Calculations on Li$_{3}$Cd$_{2}$In$_{3}$(01-15) surface (R3m, No. 160) with r2SCAN+rVV10 yield a surface energy of 0.6 J/m². Calculations on Cu$_{2}$CdSnSeS$_{3}$ (Cm, No. 8) with HSE06 hybrid DFT yield a lattice thermal conductivity in its best direction at 300 K by the Boltzmann equation in HSE06 of 5.87 W/(m K). With r2SCAN meta-GGA, we obtain for Mg$_{2}$CdS$_{3}$ (Cc, No. 9) an electronic permittivity by r2SCAN of 4.25. With r2SCAN meta-GGA, we obtain for BaZr$_{4}$S$_{8}$ (R-3m, No. 166) a net moment of 0.0 μB per atom.